Calculated properties

compound; space group; system; theory; result; experiment
GdNi2; Fd-3m; -; DFT (r2SCAN); bulk modulus B0 125 GPa; -
GdNi4B; P6/mmm; -; DFT (r2SCAN); computed Eg 0.00 eV; -
ZrTiC; C2/m; -; DFT (r2SCAN); volume 15.2 A^3/atom; -
AgCuZnGeTe4; I-4; -; r2SCAN+rVV10; volume 28.4 A^3/atom; -
Y3Ni6Ga2; Im-3m; -; DFT (r2SCAN); "density 7.27 g/cm3; decomposition energy (negative if stable) -12 meV/atom; cohesive energy (E_coh) 4.70 eV/atom; N(EF) 0.64 per eV per atom"; -
MgFeIr; Imma; -; r2SCAN+DMFT at 600 K with a fixed double counting, paramagnetic; DMFT gap in the paramagnetic phase 0.0 eV; -
In4AsP3; I-42m; -; DFT (r2SCAN); bulk modulus B0 66 GPa; -
K2Na4Be2O5; P42/mnm; -; hybrid DFT (HSE06); computed lowest direct bandgap 4.19 eV; -
SrMn2F6; Pnma; (100) face; r2SCAN+U; E_surf 0.66 J/m²; -
Na3BiO4; P2/c; -; DFT (r2SCAN); magnetic moment 0.00 Bohr magnetons per atom; -
SrGeSe2; Cc; -; hybrid DFT (HSE06); "HSE06 bulk modulus 28.6 GPa; elastic shear modulus μ at the HSE06 level 13 GPa; Young's modulus E from the HSE06 hybrid functional 35 GPa"; -
CdGa2SnAs4; I-42m; -; DFT (r2SCAN); bulk modulus B0 63 GPa; -
MnPd3Zn12; P4/mmm; (112) face; DFT (r2SCAN); E_surf 1.18 J/m²; -
Sr3MgO4; Amm2; (100) face; DFT (r2SCAN); E_surf 0.48 J/m²; -
BaBi2W2Mo2O16; C2/c; spin-restricted; r2SCAN+rVV10; "modulus of rigidity (G) 29.8 GPa; modulus of elasticity in tension 75.5 GPa"; -
Tl2ThTe3; C2/m; -; r2SCAN+rVV10; "modulus of rigidity (G) 15 GPa; modulus of elasticity in tension 40 GPa"; -
RaBi2Mo4O16; C2/c; -; r2SCAN+rVV10; magnetic moment 0.00 Bohr magnetons per atom; -
chromium dioxide; Pnma; -; DFT (r2SCAN); formation energy from the elements -2.13 eV/atom; CrO2 (P42/mnm): formation enthalpy -582 kJ/mol (298 K)
Ba4Ti3O10; I4/mmm; -; hybrid DFT (HSE06); computed lowest direct bandgap 3.36 eV; -
Li2ZrTeO6; R3; -; G0W0@r2SCAN, before the exciton; computed G₀W₀ quasiparticle gap (excitonic effects neglected) 5.74 eV; -
Hg2ZnS3; Cmc21; (010) surface; r2SCAN+rVV10; E_surf 0.42 J/m²; -
Mg3ZnS4; P-43m; -; hybrid DFT (HSE06); computed lowest direct bandgap 4.10 eV; -
Ag2I3Br; P-1; (110) face; r2SCAN+rVV10; E_surf 0.22 J/m²; -
PaN; Fm-3m; (111) surface; DFT (r2SCAN); E_surf 2.23 J/m²; -
Cu2InGaTe4; I-4; -; DFT (r2SCAN); formation energy from the elements -0.35 eV/atom; -
NaRhPb2; Cmcm; (041) face; DFT (r2SCAN); WF 2.75 eV; -
CaGe(BO3)2; R-3; start: r²SCAN; GW (G0W0@r2SCAN); computed Eg 7.88 eV; -
rhombohedral bismuth ferrite; -; -; hybrid DFT (HSE06); formation energy from the elements -1.42 eV/atom; -
YZnPO; R-3m; -; hybrid DFT (HSE06); computed lowest direct bandgap 2.09 eV; -
AuGa; Pnma; (210) face; DFT (r2SCAN); WF 4.66 eV; -
Sr6Y2Ga4O15; P2/c; -; DFT (r2SCAN); r2SCAN high-frequency relative permittivity 3.46; -
ThRuSi2; P21/m; (001) surface; DFT (r2SCAN); E_surf 1.45 J/m²; -